cubic NiSi2 [Fm-3m], unsupported (111) film with a thickness of 1.24 nm, made, 12 atomic layers, both faces Si-terminated and cut 0.78 Å above the next Ni layer, with 8 O atoms/nm² adsorbed in an ordered layer on the top face by r2SCAN meta-GGA (remark: this method missed its lab check on elements' work functions) → average work function of the top and bottom surfaces 5.53 eV